Computed values

Within r2SCAN, the neutral V_Ti defect (5-fold site) in Ti₄N₃ (space group I4/mmm) (35-atom host supercell) is found to have a mean outward shift of the defect site's first shell of neighbours of 0.079 Å and a largest shift of a host atom of 0.084 Å. The S_O defect (site 2 of 3) in high-temperature barium metasilicate (substituted fraction x = 1/24) was studied in SCAN+rVV10 (remark: doubtful: it includes the strain energy of another functional's geometry), where its substitution energy equals 3.11 eV. The neutral Au_Cu defect in Au₄Cu (space group C2/m) (30-atom host supercell) was studied in PBEsol, where its density of states within about 0.4 eV of the Fermi level equals 0.284 states/eV per atom. Within SG4, the Au_Pd defect in Ti₂IrPdCu₂Al₂ (space group P4̄m2) (substituted fraction x = 1/4) (remark: doubtful: it includes the strain energy of another functional's geometry) is found to have a substitution energy of 0.51 eV. Within PBEsol, SrCu2Se2 (space group P-3m1) is found to have a lowest optical phonon at the zone centre (negative if imaginary) of 42.23 cm⁻¹. Sr₄Zn₄Bi₃AsF₄ (space group I4mm) was studied in SevenNet-0 (machine-learned potential), where its formation energy equals -1.69 eV per atom. Mg4Cu2Zn (space group R-3m) was studied in N12, where its density of states within about 0.2 eV of the Fermi level equals 0.279 states/eV per atom. Within r2SCAN+rVV10+SOC, the (001) facet of HfCoSi (space group Pnma) (film 3.5 angstroms in thickness) is found to have a work function of 3.70 eV. The (112̄0) facet of SnZrBr₆ (space group R3̄) (film 10.2 angstroms in thickness) was studied in r2SCAN+D3(BJ)-ATM, where its ionization energy equals 6.86 eV. The (110) surface of CoPd2 (space group Immm) (10.9 Å film) was studied in AM05, where its work function equals 4.94 eV. Ta₃Mn₃Co₃AlGa₂ (space group Imm2) was studied in PBEsol, where its formation energy equals -0.35 eV per atom. Within r2SCAN, the neutral Hᵢ defect in cryolite-type sodium hexafluoroferrate(III) (40-atom host supercell) is found to have a net spin moment of the cell of 19 μB and a largest spin moment on one atom of 4.115 μB. Within LDA, Sn substituting for Se in alpha-GeSe (space group Pnma) (1 in 16) is found to have a theoretical gap between filled and empty levels of 0.070 eV. The Ga_Be defect in BeHgS₂ (space group P4̄m2) (substituted fraction x = 1/8) was studied in r2SCAN, where its lattice constant a equals 3.708 Å, its lattice constant c equals 5.819 Å, its mean distance from the doped site to its 4 nearest neighbours equals 2.310 Å and its change in volume per atom equals 2.642 %. Within HSE06, a neutral Ge vacancy (10-fold site) in Ti5Ge3 (space group Fmmm) (32-atom cell) is found to have a density of states within about 0.4 eV of the Fermi level of 0.769 states/eV per atom. Ba₂SrCa (space group R3m) was studied in PBEsol (remark: without LO-TO splitting), where its highest zone-center phonon equals 116 cm⁻¹. Within r2SCAN, TiV₅Pd₃ (space group Fmm2) is found to have a formation energy of -0.10 eV per atom. A freestanding sheet of Sb₆STe₈ was studied in HSEsol (remark: doubtful), where its electron affinity equals 4.52 eV. The neutral V_Se defect in ZrPtSe₂Te₂ (space group P3̄m1) (24-atom host supercell) was studied in rev-vdW-DF2, where its density of states within about 0.4 eV of the Fermi level equals 0.451 states/eV per atom. The (010) facet of CuTiGe (space group Pnma) (film 5.7 angstroms in thickness) was studied in r2SCAN, where its density of states within about 0.2 eV of the Fermi level equals 0.736 states/eV per atom. The (001) facet of Ag₂PO₄ (space group Fddd) (film 11.8 angstroms in thickness) was studied in PBEsol, where its surface energy equals 0.74 J/m². The (0001) facet of La₂Pd₆P (space group R3̄m) (film 17.0 angstroms in thickness) was studied in HISS, where its work function equals 4.13 eV. The (100) facet of SrRuGe₃ (space group I4mm) (film 13.3 angstroms in thickness) was studied in PBEsol, where its surface energy equals 1.03 J/m². Within HSE06, the (100) facet of Fr₂SnI₄ (space group I4/mmm) (film 6.1 angstroms in thickness) is found to have an electron affinity of 2.88 eV. A neutral Sr-on-Ga antisite in Sr3GaO (space group Pm-3m) (40-atom cell) was studied in TM, where its density of states within about 0.4 eV of the Fermi level equals 0.620 states/eV per atom. Within r2SCAN, Zr2Mo3Si4 (space group P21/c) is found to have a density of states within about 0.4 eV of the Fermi level of 0.545 states/eV per atom. The (101̄1) facet of PtPd₂Ge₄ (space group R3̄m) (film 13.5 angstroms in thickness) was studied in GAM, where its density of states within about 0.2 eV of the Fermi level equals 0.388 states/eV per atom. Within LDA, the Sb_Te defect (site 2 of 5) in MgHg₅SeTe₅ (space group P1) (substituted fraction x = 1/15) (remark: doubtful: it includes the strain energy of another functional's geometry) is found to have a substitution energy of 0.84 eV. Within MACE-MPA-0 (machine-learned potential), the (101) facet of Fe₆Co₂N (space group I4/mmm) (film 16.5 angstroms in thickness) is found to have a surface energy of 2.46 J/m². Within HSE06, the Na_Ni defect in L12 Ni₃Fe (substituted fraction x = 1/24) is found to have a density of states within about 0.4 eV of the Fermi level of 0.180 states/eV per atom, a spin polarisation near the Fermi level of 21.83 %, a net spin moment of the cell of 46.09 μB and a largest spin moment on one atom of 3.501 μB. Within r2SCAN+rVV10, the neutral Co_Ru defect (site 2 of 2) in Ru₃Rh₂CoAl₆ (space group Immm) (24-atom cell, μ_i = μ_i(pure element)) is found to have a formation energy of 0.46 eV. Within PBEsol, the neutral Oᵢ defect in HfTi₂C (space group Cmmm) (36-atom host supercell) is found to have a density of states within about 0.4 eV of the Fermi level of 0.778 states/eV per atom.